First-principles data

MACE-MPA-0 (machine-learned potential) run on YCoGe2 (Cmcm) finished: E_f = -0.65 eV per atom
LAK run on W4VB6 (Cmmm) (remark: doubtful: it includes the strain energy of another functional's geometry) finished: E_f = -0.41 eV per atom
MS0 run on SrAg2Ga3 (P6/mmm) finished: E_f = -0.35 eV per atom
SCAN run on MgHg2ZnTe4 (Pmm2) (remark: doubtful: it includes the strain energy of another functional's geometry) finished: E_f = -0.43 eV per atom